Calculated properties

otherwise H-covered Si(110), reaction GeH3C4H9(g) → GeH2C4H9* + H* (dissociative adsorption) at two bonded surface atoms (bare Si and bare Si), 1.25 nm² cell by HSE06-D3(BJ)//r2SCAN+rVV10 with a ωB97M-V cluster correction (remark: r2SCAN+rVV10 missed its lab check on barriers; other bonds change too; the product isn't quite the equation's) -> barrier for the reverse reaction 1.37 eV